{"formula": "amorphous HfO2 with 6.7 OH per nm²", "case": "reaction O-H* + HfCl4 → O-HfCl3* + HCl at a full inhibitor layer of butyltrihydroxysilane (bound by Si(nBu)(OH)3 + OH* → SiC4H11O3* + H2O; 4.2 per nm²), 1.19 nm² cell", "xc": "ωB97M-V//r²SCAN+rVV10", "remark": "not checked against measurements; one patch of a glass that a learned potential made; other bonds change too; the reference layer relaxed to a lower form", "E(separated products) − E(separated reactants) [eV]": -0.07}
{"formula": "native oxide of molybdenum, modeled as amorphous MoO3 with 4.1 OH per nm²", "case": "reaction O-H* + MoO2Cl2 → O-MoO2Cl* + HCl at a full inhibitor layer of bis(dimethylamino)dimethylsilane (bound by SiMe2(NMe2)2 + H* → SiC4H12N* + C2H7N; 2.0 per nm²), simulation cell cross-section 1.46 nm²", "xc": "HSE06-D3(BJ)//r²SCAN+rVV10", "remark": "not checked against measurements; one patch of a glass that a learned potential made", "ΔE_rxn (separated reactants → adsorbed products) [eV]": -0.39, "E(separated products) − E(separated reactants) [eV]": -0.08}
{"formula": "w-CoO(0001) with a bridging OH density of 5.7 × 10¹⁴ cm⁻² (Co native oxide model)", "case": "reaction O-H* + MoO2Cl2 → O-MoO2Cl* + HCl at a full inhibitor layer of 3-hexyne (bound by hexyne + H* → C6H11*; 2.8 per nm²), less one molecule per cell,, simulation cell cross-section 1.40 nm²", "xc": "HSE06-D3(BJ)//r²SCAN+rVV10", "remark": "not checked against measurements; other bonds change too", "ΔE_rxn (separated reactants → adsorbed products) [eV]": -1.72, "E(separated products) − E(separated reactants) [eV]": -1.78}
{"formula": "OH-terminated amorphous SiO2 (4.1 OH nm⁻²)", "case": "reaction [C8H18O3P]* + Ru(tmm)(CO)3 → [C8H18O3P]Ru(tmm)(CO)2* + CO (Ru(tmm)(CO)3 = tricarbonyl(trimethylenemethane)ruthenium) at a full inhibitor layer of octylphosphonic acid (bound by OctPO3H2 + OH* → PC8H18O3* + H2O; 4.1 per nm²), less one molecule per cell,, simulation cell cross-section 1.45 nm²", "xc": "rev-vdW-DF2//r²SCAN+rVV10", "remark": "not checked against measurements; one patch of a glass that a learned potential made; the reference layer relaxed to a lower form; the slab has a lower form", "ΔE_rxn (separated reactants → adsorbed products) [eV]": 1.73}
{"formula": "bare W(110) slab", "case": "reaction [C6H6N]* + HfCpCl3 → Cl* + [C6H6N]Hf(C5H5)Cl2* (HfCpCl3 = trichloro(cyclopentadienyl)hafnium) at a full inhibitor layer of aniline (bound by aniline → C6H6N* + ½ H2; 2.7 per nm²), simulation cell cross-section 1.48 nm²", "xc": "rev-vdW-DF2//r²SCAN+rVV10", "remark": "not checked against measurements", "ΔE_rxn (separated reactants → adsorbed products) [eV]": -0.71}
{"formula": "amorphous Al2O3 with 7.2 OH per nm²", "case": "reaction O-H* + SiMe2(NMe2)2 → O-SiMe2(NMe2)* + HNMe2 (SiMe2(NMe2)2 = bis(dimethylamino)dimethylsilane), 1.11 nm² cell", "xc": "HSE06-D3(BJ)//r²SCAN+rVV10", "remark": "not checked against measurements; one patch of a glass that a learned potential made; the slab has a lower form", "ΔE_rxn (separated reactants → adsorbed products) [eV]": -1.61, "ΔE_des (gaseous product) [eV]": 0.47}
{"formula": "clean TiN(100)", "case": "reaction Mo(CO)6 → Mo(CO)5* + CO* at a full inhibitor layer of trimethoxy(propyl)silane (bound by Si(nPr)(OMe)3 → SiC5H13O2* + CH3O*; 1.7 per nm²), simulation cell cross-section 1.78 nm²", "xc": "optB88-vdW//r²SCAN+rVV10", "remark": "not checked against measurements", "ΔE_rxn (separated reactants → adsorbed products) [eV]": -0.56}
{"formula": "bare Cu(111)", "case": "reaction Co(CO)3(NO) → Co(CO)2(NO)* + CO* at a full inhibitor layer of butanethiol (bound by BuSH → C4H9S* + ½ H2; 6.1 per nm²), less one molecule per cell,, 1.48 nm² cell", "xc": "rev-vdW-DF2//r²SCAN+rVV10", "remark": "not checked against measurements; the inhibitors move aside, over an unknown barrier", "ΔE_rxn (separated reactants → adsorbed products) [eV]": 0.90}
{"formula": "model Ru native oxide: disordered RuO2 overlayer on Ru(0001), 3.8 OH per nm²", "case": "reaction C2H3O2* + H2O → AcOH + OH* at a full inhibitor layer of acetic acid (bound by AcOH + OH* → C2H3O2* + H2O; 3.8 per nm²), simulation cell cross-section 1.57 nm²", "xc": "r²SCAN+rVV10", "remark": "this method missed its lab check on layers' densities and losses; a structure isn't fully relaxed; its electronic state is in doubt; one patch of a glass that a learned potential made; other bonds change too", "ΔE_rxn (separated reactants → adsorbed products) [eV]": -0.15, "ΔE_des (gaseous product) [eV]": 1.11}
{"formula": "β-Si3N4(0001) with Cl and NH coverages of 6.0 and 6.0 nm⁻²", "case": "reaction Ru(dmbd)(CO)3 → Ru(dmbd)(CO)2* + CO (Ru(dmbd)(CO)3 = tricarbonyl(2,3-dimethylbutadiene)ruthenium), simulation cell cross-section 1.50 nm²", "xc": "HSE06-D3(BJ)//r²SCAN+rVV10", "remark": "not checked against measurements", "ΔE_rxn (separated reactants → adsorbed products) [eV]": 0.94, "E(separated products) − E(separated reactants) [eV]": 1.06, "ΔE_des (gaseous product) [eV]": 0.12}
{"formula": "Si0.5Ge0.5(100) with OH on each dimer's Si and H on its Ge, on alternate sides of the row", "case": "reaction O-H* + RuO4 → O-RuO3(OH)*, simulation cell cross-section 1.22 nm²", "xc": "r²SCAN+rVV10", "remark": "not checked against measurements; one random arrangement of the alloy", "ΔE_rxn (separated reactants → adsorbed products) [eV]": -0.77}
{"formula": "Si(100)-(2×1) with Cl-Si-Si-Cl surface dimers (one Cl per dimer atom)", "case": "reaction MoOCl4 → MoOCl4 (which only trades Cl with the surface, and is left with no bond to it), simulation cell cross-section 1.18 nm²", "xc": "rev-vdW-DF2//r²SCAN+rVV10", "remark": "not checked against measurements; a product has no bond to the surface, and might desorb", "ΔE_rxn (separated reactants → adsorbed products) [eV]": -0.27}